Simulation summary

When an intermediate of the gas-phase oxidative addition Ru(acac)2(CO) + N2H4 → Ru(acac)2(NH2)2(CO) (singlet, with both the old and the new bonds; acac: acetylacetonate) is calculated with ωB97X-D3(BJ), the N-N distance (bond that the reaction breaks) is 1.43 Å, the N-N Mayer bond order (bond that the reaction breaks) is 1.04, the Ru-N distance (shorter bond that the reaction forms) is 2.09 Å, the Ru-N Mayer bond order (shorter bond that the reaction forms) is 0.50, the Ru-N distance (longer bond that the reaction forms) is 2.10 Å and the Ru-N Mayer bond order (longer bond that the reaction forms) is 0.52.